Simulation summary

r2SCAN+rVV10 gives Ga3HfBr7 (Cm) a formation enthalpy of -0.98 eV per atom.

r2SCAN+rVV10 shifted to the HSE06 gap predicts that NaFr2AsBr6 (Fm-3m) has a direct optical absorption onset E_onset at 10 μm⁻¹ of 3.55 eV, a direct-transition absorption coefficient α(589 nm) of 0.00 per μm and a η_max of an ideal 0.5 μm thick solar cell (direct transitions only) of 1.4 %.

r2SCAN+rVV10 predicts that Pb4SeCl6 (Cm) has a mean Bader atomic volume of lead of 24.0 Å3, a mean Bader atomic volume of selenium of 32.9 Å3 and a mean Bader atomic volume of chlorine of 27.4 Å3.

r2SCAN with spin–orbit coupling gives RbGeON (Pca21) a SOC-induced valence-band spin splitting of 4 meV and a magnitude of the conduction-band spin splitting of 0.00 meV.